DFT results

Calculations on triclinic Sc2SiO5 (P-1, No. 2) with HSE06 yield a net magnetic moment of 0.0 μB per atom. With r2SCAN, we obtain for orthorhombic GeOsSe (Pmn2_1, No. 31) an electronic permittivity by r2SCAN of 17.63. Calculations on Cd3Zn7Cl16 (Pm) with r2SCAN+rVV10 yield a density of 3.60 g/cm³ and a cohesive energy of 2.70 eV/atom. Calculations on Dy2O3 (P42/nmc) with r2SCAN yield a density of 8.30 g/cm³ and an energy above competing phases of 62 meV/atom. Experiment gives Dy2O3 (bcc, Ia-3) a density of 8.15 g/cm³. Calculations on orthorhombic Zn(NH2)F (Pmm2, No. 25) with HSE06 yield a calculated least direct gap of 4.68 eV. With r2SCAN, we obtain for the (10-1) face of monoclinic Sr2BiTaO6 (P2_1/c, No. 14) a surface energy of 0.7 J/m². Calculations on rhombohedral ordered MgSe0.5S0.5 (R-3m, No. 166) with r2SCAN+rVV10 yield a calculated least direct gap of 3.44 eV. Calculations on trigonal Sc2ZrN3 (P-3m1, No. 164) with r2SCAN yield a calculated band gap of 0.0 eV.